[WC] rock-salt YSb: bulk modulus = 66 GPa [experiment: bulk modulus = 66 GPa (NaCl type)]